Calculated properties

## trigonal TiHfSi2C4 (No. 156), biaxially strained by -3% in the (0001) plane
GW (G0W0 from PBE) results
computed band gap: 1.39 eV

## trigonal Rb3As5O9 (No. 157)
GGA-PBEsol results
remark: doubtful
hole mass (harmonic mean over directions): 1.868 m_e

## CdHgSSe (R3m), at 2 GPa
GGA-PBEsol results
change in volume: -3.236 %

## InAlSb2 (R3m)
PET-MAD-S 1.6+D3(BJ) (machine-learned potential) results
volume: 31.6 Å³ per atom

## trigonal CoI2 (No. 164), under 0.5 GPa
DFT-LDA results
volume: 23.6 Å³ per atom

## Si2GeO6 (C222), +2% biaxial strain in the (001) plane
PBE+D3(BJ) results
computed band gap: 4.67 eV

## trigonal InAl5Sb6 (No. 157), biaxially strained by +1% in the (0001) plane
HSE06@PBE results
computed band gap: 1.34 eV

## tetragonal Al8Mn4V (No. 139)
GGA-PBE results
energy of formation: -0.18 eV per atom

## trigonal Bi2Mg2Ca (No. 164)
WC results
computed band gap: 0.43 eV

## orthorhombic WNi (No. 25)
PET-OMat-S (machine-learned potential) results
energy of formation: 0.08 eV per atom

## AgSbS2 (R-3m)
GGA-PBE results
energy of formation: -0.14 eV per atom
experimental value: AgSbS2 (phase not stated): formation enthalpy = -103 kJ/mol (298 K, EMF)

## GeSi3O8 (C2), +1.6% biaxial strain in the (001) plane
PET-OMat-S (machine-learned potential) results
volume: 15.8 Å³ per atom